## amorphous-phase InGaZnO4, Ga atom (neighbours O at 1.86, 1.87, 1.89, 1.92 and 2.13 Å; nearest metal Ga at 2.88 Å; 2.5 Å from the defect) at interstitial H (charge +1; as a hydroxyl; nearest metals Ga at 2.5 Å, In at 2.6 Å, In at 2.7 Å, In at 2.9 Å and Ga at 2.9 Å)
r²SCAN results
remark: not checked against measurements; a learned potential made the glass; includes a lasting rearrangement of the glass; without the cell's charged background, about 0.2 eV higher per unit of positive charge; with the core hole its sign may differ
initial-state ΔBE(Ga 1s) vs. the Ga mean in the defect-free film: 0.05 eV
initial-state Ga 1s core-level shift (CLS) from the same atom's binding energy in the pristine structure: 0.30 eV